- gas-phase ligand exchange Al(CH3)2Cl + Al(N(CH3)2)3 → Al(N(CH3)2)(CH3)Cl + Al(N(CH3)2)2(CH3): r2SCAN-D4//ωB97X-D3(BJ) (remark: not checked against measurements) molar reaction enthalpy ΔrH at T = 298 K -12.8 kJ mol⁻¹
- gas-phase protolysis Ni(Me-amd)2 + HCOOH → Ni(Me-amd)(HCOO) + HMe-amd, HMe-amd: N,N'-dimethylacetamidine, Me-amd: N,N'-dimethylacetamidinate: PBE0-D3(BJ)//ωB97X-D3(BJ) (remark: the same calculation in ωB97M-V missed its lab check on transition metals' reaction enthalpies; spin-contaminated) molar reaction enthalpy ΔrH at T = 298 K -12.3 kJ mol⁻¹
- gas-phase protolysis Cu(dmap)2 + CH3CH(CH3)OH → Cu(CH3CH(CH3)O)(dmap) + Hdmap, Hdmap: 1-dimethylamino-2-propanol, dmap: 1-dimethylamino-2-propoxide: PW6B95-D3(BJ)//ωB97X-D3(BJ) (remark: the same calculation in ωB97M-V missed its lab check on transition metals' reaction enthalpies) molar reaction enthalpy ΔrH at T = 298 K 82.5 kJ mol⁻¹
- gas-phase ligand exchange between HfH3I and BH3 to form HfH4 and BH2I: PBE0-D3(BJ)//ωB97X-D3(BJ) (remark: not checked against measurements) molar reaction enthalpy ΔrH at T = 298 K 126.0 kJ mol⁻¹
- gas-phase proton-transfer reaction RhF5I + HI → RhF4I2 + HF: PBE0-D3(BJ)//ωB97X-D3(BJ) (remark: the same calculation in ωB97M-V missed its lab check on transition metals' reaction enthalpies; spin-contaminated; a ground state's spin is unsure; a species has a lower, rearranged form) molar reaction enthalpy ΔrH at T = 298 K -152.6 kJ mol⁻¹
- gas-phase reaction between RuCl4 and SiCl2 yielding the insertion product Ru(SiCl3)Cl3: CCSD(T)//ωB97X-D3(BJ) (remark: the same calculation in ωB97M-V missed its lab check on transition metals' reaction enthalpies; a ground state's spin is unsure) molar reaction enthalpy ΔrH at T = 298 K -294.8 kJ mol⁻¹
- the gas-phase ligand exchange WH(CH3)5 + SiH4 → WH2(CH3)4 + SiH3CH3: ωB97M-V//ωB97X-D3(BJ) (remark: not checked against measurements) molar reaction enthalpy ΔrH at T = 298 K -48.9 kJ mol⁻¹, reaction Gibbs free energy (T = 100 °C, p = 1 bar) -58.3 kJ mol⁻¹, reaction Gibbs free energy (T = 200 °C, p = 1 bar) -60.6 kJ mol⁻¹, reaction Gibbs free energy (T = 300 °C, p = 1 bar) -62.9 kJ mol⁻¹, reaction Gibbs free energy (T = 400 °C, p = 1 bar) -65.1 kJ mol⁻¹
- gas-phase proton-transfer reaction MoCl4 + H2O2 → Mo(OOH)Cl3 + HCl: PBE0-D3(BJ)//ωB97X-D3(BJ) (remark: the same calculation in ωB97M-V missed its lab check on transition metals' reaction enthalpies) molar reaction enthalpy ΔrH at T = 298 K 1.6 kJ mol⁻¹
- gas-phase reaction between SiCl(CH3)3 and GeH2 yielding the insertion product CH3Si(CH3)2GeH2Cl: r2SCAN-D4//ωB97X-D3(BJ) molar reaction enthalpy ΔrH at T = 298 K -149.7 kJ mol⁻¹
- gas-phase protolysis WH2Cp2 + PH3 → WH(PH2)Cp2 + H2: r2SCAN-D4//ωB97X-D3(BJ) (remark: the same calculation in ωB97M-V missed its lab check on transition metals' reaction enthalpies) molar reaction enthalpy ΔrH at T = 298 K -0.6 kJ mol⁻¹
- gas-phase protolysis MoHCp2I + HI → MoCp2I2 + H2: r2SCAN-D4//ωB97X-D3(BJ) (remark: the same calculation in ωB97M-V missed its lab check on transition metals' reaction enthalpies) molar reaction enthalpy ΔrH at T = 298 K -49.3 kJ mol⁻¹
- gas-phase protolysis RuCp2 + CH3SH → Ru(CH3S)Cp + CpH: r2SCAN-D4//ωB97X-D3(BJ) (remark: the same calculation in ωB97M-V missed its lab check on transition metals' reaction enthalpies) molar reaction enthalpy ΔrH at T = 298 K 196.4 kJ mol⁻¹
- formation of Mo(CH2CHCHCH2)2(C2H5)I from Mo(CH2CHCHCH2)2 and CH3CH2I by gas-phase oxidative addition: PBE0-D3(BJ)//ωB97X-D3(BJ) (remark: the same calculation in ωB97M-V missed its lab check on transition metals' reaction enthalpies; the path may end in a higher isomer of the product) molar reaction enthalpy ΔrH at T = 298 K -156.1 kJ mol⁻¹
- gas-phase proton-transfer reaction In(CH3O)F2 + CH3OH → In(CH3O)2F + HF: PW6B95-D3(BJ)//ωB97X-D3(BJ) molar reaction enthalpy ΔrH at T = 298 K 28.0 kJ mol⁻¹
- the gas-phase abstraction Ta(CH3)3Cl2 + Cl → Ta(CH2)(CH3)2Cl2 + HCl: CCSD(T)//ωB97X-D3(BJ) (remark: the same calculation in ωB97M-V missed its lab check on transition metals' reaction enthalpies) molar reaction enthalpy ΔrH at T = 298 K -20.0 kJ mol⁻¹
- the gas-phase ligand exchange Al(CH3)2Cl + BCl3 → Al(CH3)Cl2 + BCl2CH3: r2SCAN-D4//ωB97X-D3(BJ) (remark: not checked against measurements) molar reaction enthalpy ΔrH at T = 298 K -96.7 kJ mol⁻¹
- gas-phase proton-transfer reaction WCl4I + HI → WCl3I2 + HCl: ωB97M-V//ωB97X-D3(BJ) (remark: this method missed its lab check on transition metals' reaction enthalpies; strong spin-orbit coupling is left out) molar reaction enthalpy ΔrH at T = 298 K 5.1 kJ mol⁻¹, reaction Gibbs free energy (T = 100 °C, p = 1 bar) 6.7 kJ mol⁻¹, reaction Gibbs free energy (T = 200 °C, p = 1 bar) 7.3 kJ mol⁻¹, reaction Gibbs free energy (T = 300 °C, p = 1 bar) 7.8 kJ mol⁻¹, reaction Gibbs free energy (T = 400 °C, p = 1 bar) 8.4 kJ mol⁻¹
- the gas-phase ligand exchange WH2F4 + SiH4 → WH3F3 + SiH3F: r2SCAN-D4//ωB97X-D3(BJ) (remark: not checked against measurements) molar reaction enthalpy ΔrH at T = 298 K -17.4 kJ mol⁻¹
- gas-phase ligand exchange between VOCl3 and SiH2Cl2 to form VH(O)Cl2 and SiHCl3: PW6B95-D3(BJ)//ωB97X-D3(BJ) (remark: not checked against measurements) molar reaction enthalpy ΔrH at T = 298 K 40.4 kJ mol⁻¹
- gas-phase oxidative addition TaHCp2 + HCl → TaH2Cp2Cl: ωB97M-V//ωB97X-D3(BJ) (remark: this method missed its lab check on transition metals' reaction enthalpies; strong spin-orbit coupling is left out; the path may end in a higher isomer of the product) molar reaction enthalpy ΔrH at T = 298 K -190.1 kJ mol⁻¹, reaction Gibbs free energy (T = 100 °C, p = 1 bar) -129.5 kJ mol⁻¹, reaction Gibbs free energy (T = 200 °C, p = 1 bar) -113.0 kJ mol⁻¹, reaction Gibbs free energy (T = 300 °C, p = 1 bar) -96.6 kJ mol⁻¹, reaction Gibbs free energy (T = 400 °C, p = 1 bar) -80.2 kJ mol⁻¹
- gas-phase addition Mo((CH3)3CN)2Cl2 + SiH2Cl2 → Mo(SiH2ClNC(CH3)3)((CH3)3CN)Cl3: r2SCAN-D4//ωB97X-D3(BJ) (remark: not checked against measurements) molar reaction enthalpy ΔrH at T = 298 K -34.2 kJ mol⁻¹
- gas-phase ligand exchange between ScHBr2 and SiH4 to form ScH2Br and SiH3Br: ωB97M-V//ωB97X-D3(BJ) (remark: not checked against measurements) molar reaction enthalpy ΔrH at T = 298 K 139.2 kJ mol⁻¹, reaction Gibbs free energy (T = 100 °C, p = 1 bar) 133.8 kJ mol⁻¹, reaction Gibbs free energy (T = 200 °C, p = 1 bar) 131.8 kJ mol⁻¹, reaction Gibbs free energy (T = 300 °C, p = 1 bar) 129.7 kJ mol⁻¹, reaction Gibbs free energy (T = 400 °C, p = 1 bar) 127.5 kJ mol⁻¹
- gas-phase protolysis Cu(dmap)2 + H2O2 → Cu(dmap)(OOH) + Hdmap, Hdmap: 1-dimethylamino-2-propanol, dmap: 1-dimethylamino-2-propoxide: PW6B95-D3(BJ)//ωB97X-D3(BJ) (remark: the same calculation in ωB97M-V missed its lab check on transition metals' reaction enthalpies) molar reaction enthalpy ΔrH at T = 298 K 61.6 kJ mol⁻¹
- the gas-phase ligand exchange CoCl2 + Al(N(CH3)2)3 → Co(N(CH3)2)Cl + Al(N(CH3)2)2Cl: PBE0-D3(BJ)//ωB97X-D3(BJ) (remark: not checked against measurements) molar reaction enthalpy ΔrH at T = 298 K -9.1 kJ mol⁻¹
- gas-phase proton-transfer reaction SiH2IN(CH3)2 + HI → SiHI2N(CH3)2 + H2: PBE0-D3(BJ)//ωB97X-D3(BJ) molar reaction enthalpy ΔrH at T = 298 K -71.0 kJ mol⁻¹
- gas-phase abstraction pathway from Ti(CH3)Cl3 + OH to Ti(CH2)Cl3 + H2O: PBE0-D3(BJ)//ωB97X-D3(BJ) (remark: the same calculation in ωB97M-V missed its lab check on transition metals' reaction enthalpies) molar reaction enthalpy ΔrH at T = 298 K -75.1 kJ mol⁻¹
- the gas-phase oxidative addition Rh(EtCp) + H2O → RhH(EtCp)(OH): PBE0-D3(BJ)//ωB97X-D3(BJ) (remark: the same calculation in ωB97M-V missed its lab check on transition metals' reaction enthalpies) molar reaction enthalpy ΔrH at T = 298 K -111.2 kJ mol⁻¹
- gas-phase proton-transfer reaction B(CH3)(OCH3)2 + CH3OH → B(OCH3)3 + CH4: ωB97M-V//ωB97X-D3(BJ) molar reaction enthalpy ΔrH at T = 298 K -124.0 kJ mol⁻¹, reaction Gibbs free energy (T = 100 °C, p = 1 bar) -110.1 kJ mol⁻¹, reaction Gibbs free energy (T = 200 °C, p = 1 bar) -106.2 kJ mol⁻¹, reaction Gibbs free energy (T = 300 °C, p = 1 bar) -102.2 kJ mol⁻¹, reaction Gibbs free energy (T = 400 °C, p = 1 bar) -98.1 kJ mol⁻¹
- gas-phase ligand exchange between NiCl2 and Ga(CH3)3 to form Ni(CH3)Cl and Ga(CH3)2Cl: r2SCAN-D4//ωB97X-D3(BJ) (remark: not checked against measurements) molar reaction enthalpy ΔrH at T = 298 K 13.9 kJ mol⁻¹
- the gas-phase abstraction Pt(acac)2 + NH2 → Pt(CH3C(O)CHC(CH2)O)(acac) + NH3, acac: acetylacetonate: ωB97M-V//ωB97X-D3(BJ) (remark: this method missed its lab check on transition metals' reaction enthalpies) molar reaction enthalpy ΔrH at T = 298 K -51.7 kJ mol⁻¹, reaction Gibbs free energy (T = 100 °C, p = 1 bar) -54.2 kJ mol⁻¹, reaction Gibbs free energy (T = 200 °C, p = 1 bar) -55.2 kJ mol⁻¹, reaction Gibbs free energy (T = 300 °C, p = 1 bar) -56.3 kJ mol⁻¹, reaction Gibbs free energy (T = 400 °C, p = 1 bar) -57.5 kJ mol⁻¹
- gas-phase ligand exchange between HfCl4 and Ga(CH3)3 to form Hf(CH3)Cl3 and Ga(CH3)2Cl: CCSD(T)//ωB97X-D3(BJ) (remark: not checked against measurements) molar reaction enthalpy ΔrH at T = 298 K 38.7 kJ mol⁻¹
- reaction IrCl3(g) + SiH3N(CH3)2(g) → Ir(N(CH3)2)Cl2(g) + SiH3Cl(g) (ligand exchange): PW6B95-D3(BJ)//ωB97X-D3(BJ) (remark: not checked against measurements; strong spin-orbit coupling is left out) molar reaction enthalpy ΔrH at T = 298 K -104.1 kJ mol⁻¹